First-principles data

SnMg2GeN4 in I-42m, tetragonal by AFQMC on the volume (with the RPA's size correction) => bulk modulus from auxiliary-field quantum Monte Carlo 151.6 GPa, AFQMC equilibrium volume 12.73 Å³ per atom, auxiliary-field quantum Monte Carlo correction to the volume 0.2 %
VCu2Ba2F12 in P-1, triclinic by r2SCAN+U => formation energy from the elements -3.09 eV/atom
Al2MgSiN4 in Pmn21, orthorhombic, element: N by r2SCAN, with a core hole => mean N 1s BE (with core hole) 394.93 eV, range of N 1s core-level binding energies across sites 0.19 eV
monoclinic thorium dicarbide by r²SCAN => B0 124 GPa
TaMgLaSrO6 in Pc, monoclinic by r²SCAN => computed Eg 4.64 eV
Al2GaAs3 in Cc, monoclinic by r²SCAN => shear modulus of elasticity 46 GPa, E 114 GPa
NiCa2Si in Amm2, orthorhombic by r²SCAN => formation energy from the elements -0.41 eV/atom
GaCo2La in Pmma, orthorhombic by r²SCAN (remark: the magnetic order is undecided) => net magnetic moment μ 0.00 μB/atom
AcAs in Fm-3m, cubic by r²SCAN => shear modulus of elasticity 41 GPa, E 101 GPa
Sr2SnS5 in P21212 by HSE06 => computed Eg 1.99 eV [measured: Sr2SnS5 (monoclinic): band gap = 2.38 eV]
Ag2BaSe2 in P-3m1, trigonal by AFQMC on cohesion (with the RPA's size correction) => auxiliary-field QMC cohesive energy E_coh 3.563 eV/atom, correlation share of E_coh 41 %
TaHoEu2O6 in P21/c, monoclinic by r²SCAN => formation energy from the elements -3.46 eV/atom